According to r2SCAN, on the structure from r2SCAN+rVV10, YSb3S6 (space group P21/m, monoclinic) has an ε_∞ (r2SCAN) of 8.96.

At the DFT-HSE06 level, Mn3K6Br14 (space group P3, trigonal) shows a computed electronic band gap of 0.82 eV.